Calculated properties

polar orthorhombic (Pca21) HfO2 with Sc on 9.38% of the cation sites and V on 9.38% of the cation sites, stress-free, one quasi-random Hf26Sc3V3O64 cell, uniform polarization reversal through the tetragonal structure; r²SCAN (remark: not checked against measurements; the tetragonal structure is distorted); ferroelectric switching barrier: 55.3 meV per formula unit; E_reversed − E_initial (dopants fixed in place): -0.2 meV per formula unit; spontaneous polarization Ps (half the switched charge along c): 42.9 μC/cm²
MgO (Fm-3m), Zr on Mg's site, charge 0, spin 1, about D4h symmetry, nucleus: Zr with 6 O at 2.21 to 2.28 Å, part of the defect and with the most spin; r2SCAN on HSE06 geometries; Voronoi spin population of the atom: 1.308 electrons
a single Fe adatom at a close-packed step of Cu(100); transition-state theory on r2SCAN+rVV10 (remark: this method missed its lab check on barriers; the prefactor is assumed, and may be tenfold off); per-path rate constant for interlayer exchange down the step at 25 °C: 6000 s⁻¹; per-path rate constant for interlayer exchange down the step at 100 °C: 350000 s⁻¹; per-path rate constant for interlayer exchange down the step at 250 °C: 3.7e+07 s⁻¹; per-path rate constant for interlayer exchange down the step at 400 °C: 4.9e+08 s⁻¹
freestanding (011)-oriented HfO₂ thin film 8 cation layers thick, cut from the ferroelectric orthorhombic Pca2_1 phase, polar along c, both faces bare; r2SCAN+rVV10 (remark: not checked against measurements; it may have no barrier to the lower form; only metastable); mean QTAIM charge of the cations in cation plane 1 from the surface at the positive end of the polarization: 2.57 e; mean QTAIM charge of the cations in cation plane 2 from the surface at the positive end of the polarization: 2.65 e; mean QTAIM charge of the cations in cation plane 3 from the surface at the positive end of the polarization: 2.65 e; mean QTAIM charge of the cations in cation plane 4 from the surface at the positive end of the polarization: 2.65 e; mean QTAIM charge of the cations in cation plane 5 from the surface at the positive end of the polarization: 2.65 e; mean QTAIM charge of the cations in cation plane 6 from the surface at the positive end of the polarization: 2.66 e
RuSi (Pm3̄m), point defect Y_Si, element-rich limits at μi = μi(pure element) or where a vacancy formation energy reaches zero, other compounds neglected; r²SCAN (remark: not checked against measurements); defect formation energy of dissolved Y, Ru-rich chemical potentials, bulk Y reference: 0.58 eV; defect formation energy of dissolved Y, Si-rich chemical potentials, bulk Y reference: 0.85 eV
transition state in the aqueous oxidation of the Si-Si bond of Si(BH3⁻)(SiH3)(OH)-SiH3 (a cluster model of silicon with boron) by peracetic acid, 3 further explicit waters, etchant at 1 mol/L, one-step oxidation; at this point: 2 Si-O bonds form, Si-Si breaks, O-O breaks and 2 H transfers; B3LYP-D4/C-PCM; r(Si–Si_leaving): 2.388 Å; unsigned wavenumber of the imaginary mode: 478 cm^-1; forming Si–O bond distance: 2.800 Å; attack angle relative to the bond to the leaving group: 40 °
cyclo[C(CH₃)(NCH₃)N(CH₃)SiH]_ads → cyclo[C(CH₃)(NCH₃)N(CH₃)Si]_ads + H_ads at the nickel (111) surface; RPBE//rev-vdW-DF2 (remark: not checked against measurements; a bond is so stretched that an adsorbate may be little more than its pieces); reaction energy E_rxn, non-interacting separate adsorbates: -0.55 eV
diamond cubic Si, Bi_Si-C_Si complex, μ_tot(q = 0) = 1 μB, μ_tot(q = -1) = 0 μB; HSE; ΔQ (0/-1): 1.34 amu^½ Å; largest atom displacement on changing charge state, 0/-1: 0.24 Å
Tb-doped orthorhombic Pbcn HfO₂ with 6.25% of cation sites doped and charge-compensating O vacancies on 1.56% of O sites, relaxed lattice parameters and positions (zero stress), one Hf₃₀Tb₂O₆₃ SQS, no configurational averaging; HSE06 on r2SCAN+rVV10 geometries (remark: not checked against measurements; 4f levels left out); HOMO energy relative to the polar Pca2_1 phase, anion-aligned: -0.28 eV; CBM relative to the polar Pca21 phase's CBM, anion-aligned: -0.20 eV
single Bi atom adsorbed at a close-packed step of Ir(100); transition-state theory on r2SCAN+rVV10 (remark: this method missed its lab check on barriers); Γ_hop per path on the terrace at 25 °C: 0.00012 s⁻¹; Γ_hop per path on the terrace at 100 °C: 0.21 s⁻¹; Γ_hop per path on the terrace at 250 °C: 1100 s⁻¹; Γ_hop per path on the terrace at 400 °C: 120000 s⁻¹
gaseous BOF, name: fluorooxoboron; binary-encounter-Bethe (BEB) theory on G0W0 levels//ωB97X-D3(BJ) (remark: not checked against measurements); total electron ionization cross section at 15 eV: 0.126 Å²; total electron ionization cross section at 20 eV: 0.731 Å²; total electron ionization cross section at 30 eV: 1.99 Å²; total electron ionization cross section at 50 eV: 3.35 Å²; total electron ionization cross section at 70 eV: 3.88 Å²; total electron ionization cross section at 100 eV: 4.08 Å²
4H-SiC (P63mc), B on Si's site next to Mg on Si's site, 4H polytype, charge -2, C1 symmetry, local vibrational mode: the 2nd highest of 3, in a phonon gap; r²SCAN (remark: its lab check passed, but had no case like this); change in harmonic wavenumber when the defect's boron-11 atom is replaced by boron-10: 4.4 cm^-1
non-crystalline In₂O₃, reaction In-O + NH3 → In-NH2 + H-O of one molecule with one In-O bond, attack at the In of one InO6 unit, on a typical 2.16 Å bond whose leaving O is shared by 4 In at 100°, 110° and 127° to it; transition-state theory on r2SCAN+rVV10 (remark: not checked against measurements; a learned potential made the glass; other bonds change too; includes the molecule's move from another atom, where it may react more easily; no tunnelling or back reaction); lg A at 25 °C (prefactor A in s⁻¹, incl. ZPVE contribution): 15.2; lg A at 400 °C (prefactor A in s⁻¹, incl. ZPVE contribution): 14.0; lg A at 900 °C (prefactor A in s⁻¹, incl. ZPVE contribution): 13.6
amorphous gallium-zinc oxide (1:1 Ga:Zn), O atom (of those within 4 Å) whose 1s level changes most at an O vacancy holding one H (charge +1); r2SCAN ΔSCF (remark: not checked against measurements; a learned potential made the glass; some sites include a lasting rearrangement of the glass); site-to-site variation (1σ) in the O 1s core-level shift across 24 sites: 0.33 eV
amorphous In-Ga-Zn oxide (In:Ga:Zn = 3:1:2), O atom (bonded to 2 In and 2 Zn; 3.75 Å from the defect) at an O vacancy holding two H (charge 0; as two H on metals; the missing O was bonded to 4 In; nearest metals In at 2.1 Å, In at 2.2 Å, In at 2.5 Å, In at 2.5 Å and Ga at 3.6 Å); r²SCAN (remark: not checked against measurements; a learned potential made the glass; with the core hole its sign may differ); initial-state O 1s core-level binding energy shift relative to the O average in the defect-free film: 0.25 eV; O 1s binding energy shift in the initial-state approximation, relative to the same atom without the defect: 0.30 eV
AlAs (F-43m) with Se on 1.56% of the As sites (3.4×10²⁰ cm⁻³), periodic array of neutral dopants, at the undoped r2SCAN lattice; r²SCAN (remark: not checked against measurements); mean lattice strain Δa/a on cell relaxation: -0.021 %; fractional lattice constant change divided by dopant number density: -0.62 Å³; computed strain-only band gap change ΔEg on doping: -0.001 eV